Simulation summary

Formula & Symmetry & System & Functional & Remark & Defect formation energy [eV] \\
\hline
orthorhombic Nb$_{14}$WPt & Cmmm, #65 & neutral point defect $\mathrm{Vac_{Nb}}$ (site 3 of 6), 32-atom cell, from the pure elements & r²SCAN & - & 3.37 \\
MgHfRh4Zn2 & P4/mmm & neutral Zn vacancy (site 2 of 2), 32-atom cell, from the pure elements & r²SCAN & - & 3.03 \\
hexagonal VRh$_{3}$ & P6$_{3}$/mmc, #194 & neutral point defect $\mathrm{Rh_{V}}$, 24-atom cell, V-rich & DFT-LDA & doubtful: it includes the strain energy of another functional's geometry & 2.14 \\
trigonal TaW$_{2}$N$_{3}$ & P3m1, #156 & neutral point defect $\mathrm{Vac_{W}}$ (site 1 of 4), 48-atom cell, from the pure elements & PET-OMat-S (machine-learned potential) & - & 1.33 \\
In2GaN3 & R3 & neutral Ga vacancy (site 1 of 2), 24-atom cell, from the pure elements & vdW-DF-cx & doubtful: it includes the strain energy of another functional's geometry & 7.55 \\
tetragonal La$_{2}$AgCu$_{3}$As$_{4}$ & P$\bar{4}$m2, #115 & neutral point defect $\mathrm{Vac_{Cu}}$ (4-fold site), 30-atom cell, from the pure elements & r2SCAN+D3(BJ)-ATM & doubtful & -0.25 \\
trigonal Y$_{3}$CuAl$_{3}$Ge$_{2}$ & P31m, #157 & neutral point defect $\mathrm{Al_{Ge}}$, 27-atom cell, from the pure elements & vdW-DF3-opt2 & doubtful: it includes the strain energy of another functional's geometry & 0.87 \\
orthorhombic CdAs$_{2}$ & Pna2$_{1}$, #33 & neutral point defect $\mathrm{Vac_{Cd}}$, 24-atom cell, Cd-rich & r2SCAN+rVV10 & - & 2.42 \\